DFT results

Compound, Symmetry, Case, Theory, Remark, Defect formation energy [eV]
Cd4Zn3S5Te2, R3m, "neutral Te-on-Cd antisite (site 2 of 4), 42-atom cell, from the pure elements", r2SCAN+D4, -, 3.22
NaIrS2, P-3m1, "neutral Ir vacancy, 36-atom cell, from the pure elements", DFT (PBEsol), -, 2.34
tetragonal GaHf₂Pt₉, "P4/mmm, No. 123", "neutral antisite Ga on the Pt sublattice (site 3 of 4), pure-element reservoirs, 24-atom supercell", r2SCAN+D3(BJ)-ATM, -, 1.26
triclinic CGeSi, "P1, No. 1", "neutral interstitial H atom, pure-element reservoirs, 48-atom supercell", HSE06 hybrid DFT, doubtful: it includes the strain energy of another functional's geometry, 0.19
monoclinic Al₂Y₃Zn₉, "C2/m, No. 12", "neutral Y vacancy (17-fold site), pure-element reservoirs, 28-atom supercell", HSE06 hybrid DFT, doubtful: it includes the strain energy of another functional's geometry, 3.45
monazite LaO₄P, -, "neutral interstitial H atom, pure-element reservoirs, 24-atom supercell", r2SCAN meta-GGA, -, 3.47
tetragonal IrRh₅S₈, "I4̄m2, No. 119", "neutral antisite Rh on the S sublattice (next to 1 Ir and 3 Rh), pure-element reservoirs, 28-atom supercell", r2SCAN+D3(BJ), doubtful, 3.45
monoclinic Ba₃Sb₃Y, "C2/c, No. 15", "neutral Sb vacancy (next to 6 Ba and 1 Y), pure-element reservoirs, 28-atom supercell", DFT (PBEsol), -, 2.87
monoclinic Si₃Sn, "Pm, No. 6", "neutral Si vacancy (site 9 of 9), 24-atom simulation cell, Si-rich chemical potentials", SevenNet-l3i5 (machine-learned potential), -, 0.38
rhombohedral Cd₂MgTe₇Zn₄, "R3m, No. 160", "neutral antisite Mg on the Zn sublattice (site 1 of 4), pure-element reservoirs, 42-atom supercell", WC, doubtful: it includes the strain energy of another functional's geometry, -0.96
monoclinic Ga₉Sr₅, "C2/m, No. 12", "neutral Ga vacancy (3-fold site), 42-atom simulation cell, Sr-rich chemical potentials", r2SCAN meta-GGA, -, 1.10
monoclinic Pb₇S₃SeTe₃, "Cm, No. 8", "neutral antisite Pb on the S sublattice (site 3 of 3), pure-element reservoirs, 42-atom supercell", MACE-MPA-0 (machine-learned potential), -, 2.15
trigonal Ga₂PdPt₃Y₂, "P3m1, No. 156", "neutral Y vacancy (next to 6 Ga, 1 Pd and 7 Pt), pure-element reservoirs, 32-atom supercell", r2SCAN+SOC, doubtful: it includes the strain energy of another functional's geometry, 4.70
cubic CoMoTiV, "F4̄3m, No. 216", "neutral antisite Co on the Mo sublattice, pure-element reservoirs, 32-atom supercell", r2SCAN+rVV10, -, -0.42
MnCoP6, C2/m, "neutral Mn vacancy, 32-atom cell, from the pure elements", DFT-LDA, doubtful: it includes the strain energy of another functional's geometry, 3.78
Ga5Al3P5As3, P1, "neutral F interstitial, 32-atom cell, from the pure elements", WC, doubtful: it includes the strain energy of another functional's geometry, -2.39